Compound; Symmetry; Theory; Result
YbPtAuIn; F4̄3m; GGA-PBEsol; incompressibility 112 GPa
Ba₂Sr₂GeTe₂; Fdd2; r2SCANh; "calculated minimum vertical gap between the valence and conduction bands 1.47 eV; calculated band gap including spin-orbit coupling 1.44 eV; ρ 4.93 g/cm³; signed distance to the hull of all other phases (positive above) 72 meV per atom"
YSc₇O₁₂; C2/c; HSE; "calculated minimum vertical gap between the valence and conduction bands 5.77 eV; ρ 4.05 g/cm³; signed distance to the hull of all other phases (positive above) 15 meV per atom"
Fe₉GaGe₂; P6₃/mmc; r²SCAN; "maximum local magnetic moment 2.67 μB; magnetization 1.81 T; magnitude of the spin polarisation P at the Fermi energy 18 %; energy advantage of parallel spin alignment over the best alternative arrangement 64 meV per magnetic atom"